{"compound": "Na₂AsS₃", "space_group": "P2₁/c, no. 14", "method": "HSE06 hybrid DFT", "magnetic moment per atom [μB/atom]": 0.00}
{"compound": "Ni₉Ge₄B₂", "space_group": "I4̄2m, no. 121", "method": "r2SCAN meta-GGA", "modulus of rigidity [GPa]": 52, "modulus of elasticity in tension [GPa]": 143}
{"compound": "arsenopyrite-type iridium dinitride", "method": "r2SCAN, harmonic", "lowest zone-center optical phonon frequency from r2SCAN (imaginary modes shown as negative) [cm-1]": 176, "ω_max(Γ) (r2SCAN, no LO-TO splitting) [cm-1]": 881, "softest cell-doubling zone-boundary phonon in r2SCAN (imaginary frequencies given as negative) [cm-1]": 110, "largest imaginary phonon frequency (r2SCAN, given as negative, 0 if none) [cm-1]": 0, "max. phonon freq. (r2SCAN) [cm-1]": 904, "average phonon frequency (r2SCAN) [cm-1]": 529}
{"compound": "indium orthotantalate", "space_group": "Cmmm, no. 65", "method": "r2SCAN meta-GGA", "electronic contribution to the dielectric constant from r2SCAN": 4.58}